Computed values

Li$_{2}$Br$_{3}$ in R$\bar{3}$c, under 8 GPa pressure by PET-OMat-S (machine-learned potential) -> atomic volume 18.9 Å³ per atom
Ag$_{2}$TaNbO$_{6}$ in R3 by SevenNet-0 (machine-learned potential) -> c$_{44}$ 14.79 GPa, Poisson's ratio (Hill) 0.426, polycrystalline P-wave velocity 4.420 km s⁻¹, transverse sound velocity v$_{t}$ of the polycrystalline aggregate 1.588 km s⁻¹, θ$_{D}$^el 230.2 K